Task: estimate the rev-vdW-DF2 result for CCO_ads on rhodium (211).
Answer: shortest bond from adsorbate C to surface Rh 2.00 Å, C-C bond length within the adsorbate 1.47 Å and C-O bond length within the adsorbate 1.22 Å

Q: What does PBE0-D3(BJ) on r2SCAN+rVV10 geometries give for one triplet O2 molecule in phosphosilicate glass with one P to eight Si (modelled as Si32P4O74) (remark: not checked against measurements; the glass is a bond-switching model; the search can miss sites where the gas takes an electron or reacts)?
A: The solution energy at the lowest site (from the free gas, negative if bound, median over 5 cells) is -0.22 eV.

Q: What does harmonic transition-state theory on optB88-vdW//rev-vdW-DF2 give for the reaction Rh(C2H4)(Cp)* → Rh(Cp)* + C2H4* on Al/Rh-terminated RhAl(110) (remark: the same calculation in rev-vdW-DF2 missed its lab check on barriers; no saddle, as the path falls straight to the products)?
A: The log10 of the forward rate constant in s⁻¹ (200 °C) is 7.3, the log10 of the forward rate constant in s⁻¹ (300 °C) is 8.4, the log10 of the forward rate constant in s⁻¹ (400 °C) is 9.1 and the log10 of the backward rate constant in s⁻¹ (300 °C, per site at unit coverages) is 2.8.

Q: What does HSE06 on r2SCAN geometries give for an O atom (bonded to 3 In and 1 Zn; 3.55 Å from the defect) at interstitial H (charge -1; as a hydroxyl; nearest metals Zn at 2.4 Å, In at 2.6 Å, In at 2.6 Å, Zn at 2.8 Å and In at 3.2 Å) in amorphous InGaZnO4 (remark: such values missed their lab check; a learned potential made the glass; it may ionize in a larger cell; metals trap two of the electrons, and in HSE06 such forms are almost never as stable as charge +1; includes a lasting rearrangement of the glass; the sign means little, as η is near 1)?
A: The quadrupole coupling C_Q of ¹⁷O is -2.31 MHz.